DFT results

crystal & symmetry & method & remark & result \\
\hline
CsCl-type TlY & - & r2SCAN meta-GGA & - & elastic modulus c11 73.5 GPa; elastic modulus c12 54.2 GPa; elastic modulus c44 34.5 GPa \\
F6GaY & C2/m, No. 12 & r2SCAN+rVV10 & elastically unstable & elastic modulus c44 13.8 GPa; elastic modulus c55 108 GPa; elastic modulus c66 6.8 GPa; elastic modulus c15 -12.4 GPa; elastic modulus c25 35.4 GPa; elastic modulus c35 4.6 GPa \\
Hf5Sb9 & P4/n, No. 85 & r2SCAN meta-GGA & - & elastic modulus c11 167 GPa; elastic modulus c12 39.4 GPa; elastic modulus c13 57.4 GPa; elastic modulus c33 195 GPa; elastic modulus c44 41.9 GPa; elastic modulus c66 51.1 GPa \\
Cr2SbS2 & P21/m & r2SCAN meta-GGA & - & elastic modulus c44 39.1 GPa; elastic modulus c55 35.2 GPa; elastic modulus c66 39.1 GPa; elastic modulus c15 8.4 GPa; elastic modulus c25 1.0 GPa; elastic modulus c35 15.1 GPa \\
Ag2Se & P4/nmm & r2SCAN+rVV10 & - & elastic modulus c11 71.4 GPa; elastic modulus c12 25.0 GPa; elastic modulus c13 20.6 GPa; elastic modulus c33 38.7 GPa; elastic modulus c44 5.8 GPa; elastic modulus c66 28.4 GPa \\
CrSbTe3 & Pnma, No. 62 & r2SCAN+rVV10 & - & elastic modulus c44 14.6 GPa; elastic modulus c55 18.4 GPa; elastic modulus c66 31.9 GPa \\
Mg2NSc6 & Fm-3m, No. 225 & r2SCAN meta-GGA & - & elastic modulus c11 104 GPa; elastic modulus c12 45.4 GPa; elastic modulus c44 64.6 GPa \\
B5Cu3Pt9 & P-62m, No. 189 & r2SCAN meta-GGA & - & elastic modulus c11 304 GPa; elastic modulus c12 234 GPa; elastic modulus c13 222 GPa; elastic modulus c33 274 GPa; elastic modulus c44 62.4 GPa \\